Computed values

## Fe₅SnAl₄ intermetallic in P4/mmm
DFT-PBEsol results
remark: doubtful
magnetocrystalline anisotropy (positive for an easy axis): 0.025 meV/atom
magnetocrystalline anisotropy per volume (positive for an easy axis): 0.332 MJ/m³

## CoPt intermetallic in P3̄m1, under biaxial strain of +1% in the (0001) plane
DFT-PBEsol results
remark: doubtful
magnetocrystalline anisotropy (positive for an easy axis): -0.020 meV/atom
magnetocrystalline anisotropy per volume (positive for an easy axis): -0.239 MJ/m³
lab value: unstrained CoPt (phase not stated): magnetic anisotropy constant 4.9 MJ/m³ (K1)

## barium cobalt germanide (BaCo₂Ge) in P6₃/mmc, at 3 GPa
DFT (LDA) results
remark: doubtful
magnetocrystalline anisotropy (positive for an easy axis): -0.033 meV/atom
magnetocrystalline anisotropy per volume (positive for an easy axis): -0.284 MJ/m³
orbital moment of the most magnetic element: 0.018 μB

## iron cobalt platinum nitride (FeCo₂PtN) in P4/mmm, under biaxial strain of +2% in the (001) plane
DFT-PBEsol results
remark: doubtful
magnetocrystalline anisotropy (positive for an easy axis): -0.030 meV/atom
magnetocrystalline anisotropy per volume (positive for an easy axis): -0.438 MJ/m³

## CoAg in R-3m, at 6 GPa
DFT-PBEsol results
remark: doubtful
magnetocrystalline anisotropy (positive for an easy axis): -0.095 meV/atom
magnetocrystalline anisotropy per volume (positive for an easy axis): -1.150 MJ/m³

## Co₂Pd₂Pt intermetallic in I4mm, cell parameters taken from Co₂Pd₂Ni
DFT-PBEsol results
remark: doubtful
magnetocrystalline anisotropy (positive for an easy axis): 0.104 meV/atom
magnetocrystalline anisotropy per volume (positive for an easy axis): 1.368 MJ/m³

## CoPt6Sn in P4/mmm, +2% biaxial strain in the (001) plane
DFT-PBEsol results
remark: doubtful
magnetocrystalline anisotropy (positive for an easy axis): -0.044 meV/atom
magnetocrystalline anisotropy per volume (positive for an easy axis): -0.456 MJ/m³

## Co₂PtMn intermetallic in Pmmm
SOGGA results
remark: not the ground state; doubtful
magnetocrystalline anisotropy (positive for an easy axis): -0.378 meV/atom
magnetocrystalline anisotropy per volume (positive for an easy axis): -5.293 MJ/m³

## ScMnPt₂ intermetallic in P4/mmm
DFT (LDA) results
remark: doubtful
magnetocrystalline anisotropy (positive for an easy axis): 0.446 meV/atom
magnetocrystalline anisotropy per volume (positive for an easy axis): 4.795 MJ/m³

## CoPd₃ intermetallic in Cmmm
DFT (LDA) results
remark: doubtful
magnetocrystalline anisotropy (positive for an easy axis): 0.026 meV/atom
magnetocrystalline anisotropy per volume (positive for an easy axis): 0.306 MJ/m³
lab value: Co0.25Pd0.75 (alloy, Fm-3m): magnetic anisotropy constant 0.07 MJ/m³ (perpendicular film anisotropy Ku = MsHk/2, 50 nm sputtered film on MgO seed, nominal composition, approximate)

## Cr₂Ir₂Co₂GaSi in P4̄m2
DFT (LDA) results
remark: doubtful
magnetocrystalline anisotropy (positive for an easy axis): 0.057 meV/atom
magnetocrystalline anisotropy per volume (positive for an easy axis): 0.764 MJ/m³

## FePt₆Cd intermetallic in P4/mmm
DFT-PBEsol results
remark: doubtful
magnetocrystalline anisotropy (positive for an easy axis): -0.005 meV/atom
magnetocrystalline anisotropy per volume (positive for an easy axis): -0.049 MJ/m³

## CoNiAgCu in Pmm2, +1% uniaxial strain along [001], other dimensions held
DFT-PBEsol results
remark: doubtful: differences from other cells or methods may come from unequal k-meshes, smearings or other settings
magnetocrystalline anisotropy (positive for an easy axis): 0.060 meV/atom
magnetocrystalline anisotropy per volume (positive for an easy axis): 0.780 MJ/m³

## HfMnCoPt in Pmmm
DFT-PBEsol results
remark: doubtful
magnetocrystalline anisotropy (positive for an easy axis): 0.136 meV/atom
magnetocrystalline anisotropy per volume (positive for an easy axis): 1.531 MJ/m³

## FePt4PdSb in P4/mmm
DFT-PBEsol results
remark: doubtful
magnetocrystalline anisotropy (positive for an easy axis): -0.113 meV/atom

## Pt4NiCd in P4/mmm
DFT (LDA) results
remark: doubtful: differences from other cells or methods may come from unequal k-meshes, smearings or other settings
magnetocrystalline anisotropy (positive for an easy axis): 0.002 meV/atom
magnetocrystalline anisotropy per volume (positive for an easy axis): 0.019 MJ/m³

## cobalt platinum nitride (Co₃PtN) in P4̄m2
DFT-PBEsol results
remark: not the ground state; doubtful
magnetocrystalline anisotropy (positive for an easy axis): -0.475 meV/atom
magnetocrystalline anisotropy per volume (positive for an easy axis): -7.286 MJ/m³

## RuFeNi4 in Pmmm
DFT-PBEsol results
remark: doubtful
magnetocrystalline anisotropy (positive for an easy axis): 0.043 meV/atom
magnetocrystalline anisotropy per volume (positive for an easy axis): 0.620 MJ/m³

## Fe3Al in Fm-3m
DFT (LDA) results
remark: doubtful
magnetocrystalline anisotropy (positive for an easy axis): 0.000 meV/atom
magnetocrystalline anisotropy per volume (positive for an easy axis): 0.000 MJ/m³
orbital moment of the most magnetic element: 0.017 μB
lab value: magnetic anisotropy constant -0.019 MJ/m³ (Fe3Al-type ordered, 80 K, K1, annealed, ordered)

## MoCo₄Pt intermetallic in F4̄3m, under biaxial strain of +3% in the (001) plane
DFT-PBEsol results
remark: doubtful
magnetocrystalline anisotropy (positive for an easy axis): -0.082 meV/atom
magnetocrystalline anisotropy per volume (positive for an easy axis): -1.101 MJ/m³

## W₂CoPtNi₂ intermetallic in P4mm
DFT-PBEsol results
remark: doubtful
magnetocrystalline anisotropy (positive for an easy axis): -0.080 meV/atom
magnetocrystalline anisotropy per volume (positive for an easy axis): -0.992 MJ/m³

## MnPt₂Al intermetallic in Cmmm, under biaxial strain of +1% in the (010) plane
rVV10 results
remark: not the ground state; doubtful
magnetocrystalline anisotropy (positive for an easy axis): -0.257 meV/atom
magnetocrystalline anisotropy per volume (positive for an easy axis): -2.712 MJ/m³

## MnFe₅Al₄ intermetallic in P4/mmm
DFT (LDA) results
remark: doubtful
magnetocrystalline anisotropy (positive for an easy axis): 0.004 meV/atom
magnetocrystalline anisotropy per volume (positive for an easy axis): 0.059 MJ/m³
orbital moment of the most magnetic element: 0.016 μB

## Fe2Co3PtNi2 in Cmmm
DFT (LDA) results
remark: doubtful
magnetocrystalline anisotropy (positive for an easy axis): 0.019 meV/atom
magnetocrystalline anisotropy per volume (positive for an easy axis): 0.282 MJ/m³

## Mn₃FePt₂ intermetallic in P4/mmm
DFT-PBEsol results
remark: doubtful
magnetocrystalline anisotropy (positive for an easy axis): 0.382 meV/atom
magnetocrystalline anisotropy per volume (positive for an easy axis): 4.713 MJ/m³

## CoAg₂Cu₂ intermetallic in I4/mmm, under biaxial strain of +1% in the (001) plane
DFT-PBEsol results
remark: doubtful
magnetocrystalline anisotropy (positive for an easy axis): 0.040 meV/atom
magnetocrystalline anisotropy per volume (positive for an easy axis): 0.482 MJ/m³

## chromium bismuth telluride (Cr₂BiTe₆) in P3̄1m
DFT-PBEsol results
remark: doubtful
magnetocrystalline anisotropy (positive for an easy axis): -0.208 meV/atom
magnetocrystalline anisotropy per volume (positive for an easy axis): -1.220 MJ/m³
orbital moment of the most magnetic element: 0.024 μB

## CoPt₅ intermetallic in P4/mmm
DFT-PBEsol results
remark: doubtful
magnetocrystalline anisotropy (positive for an easy axis): 0.144 meV/atom
magnetocrystalline anisotropy per volume (positive for an easy axis): 1.611 MJ/m³

## iron sulfide (FeS) in P6̄m2, at 3 GPa
DFT-PBEsol results
remark: not the ground state; doubtful
magnetocrystalline anisotropy (positive for an easy axis): 0.298 meV/atom
magnetocrystalline anisotropy per volume (positive for an easy axis): 3.864 MJ/m³
lab value: FeS (NiAs type, P63/mmc) at ambient pressure: magnetic anisotropy constant 0.01 MJ/m³

## Fe2PtCoNi4 in P4/mmm
DFT-PBEsol results
remark: doubtful
magnetocrystalline anisotropy (positive for an easy axis): -0.142 meV/atom
magnetocrystalline anisotropy per volume (positive for an easy axis): -2.023 MJ/m³

## Fe2WCSn in P4/mmm, -2% biaxial strain in the (001) plane
DFT-PBEsol results
remark: doubtful
magnetocrystalline anisotropy (positive for an easy axis): 0.247 meV/atom
magnetocrystalline anisotropy per volume (positive for an easy axis): 3.224 MJ/m³

## HfCrIr₆ intermetallic in P4/mmm
DFT (LDA) results
remark: doubtful
magnetocrystalline anisotropy (positive for an easy axis): -0.039 meV/atom
magnetocrystalline anisotropy per volume (positive for an easy axis): -0.446 MJ/m³